DFT results

gas-phase reaction La(NEt2)3 → La(NEt2)2 + NEt2 by PBE0-D3(BJ) => La-N distance to the leaving ligand in the reactant 2.306 Å, total Wiberg-Mayer bond order to the leaving ligand 0.90, relaxed force constant of the bond that breaks 162 N/m, Bader charge on the leaving ligand in the reactant -0.68 e, electronic dissociation energy to unrelaxed fragments 349 kJ/mol
the gas-phase reaction LaCp3(NHMe2) → LaCp3 + HNMe2 by PBE0-D3(BJ) => La-N distance to the leaving ligand in the reactant 2.749 Å, total Wiberg-Mayer bond order to the leaving ligand 0.30, relaxed force constant of the bond that breaks 50 N/m, Bader charge on the leaving ligand in the reactant 0.04 e, electronic dissociation energy to unrelaxed fragments 97 kJ/mol
gas-phase reaction LaCp2(NH2) → LaCp2 + NH2 by PBE0-D3(BJ) => La-N distance to the leaving ligand in the reactant 2.268 Å, total Wiberg-Mayer bond order to the leaving ligand 1.07, relaxed force constant of the bond that breaks 185 N/m, Bader charge on the leaving ligand in the reactant -0.67 e, electronic dissociation energy to unrelaxed fragments 396 kJ/mol
gas-phase reaction LaCl2(NHMe) → LaCl2 + NHMe by PBE0-D3(BJ) => La-N distance to the leaving ligand in the reactant 2.198 Å, total Wiberg-Mayer bond order to the leaving ligand 1.15, relaxed force constant of the bond that breaks 225 N/m, Bader charge on the leaving ligand in the reactant -0.59 e, electronic dissociation energy to unrelaxed fragments 393 kJ/mol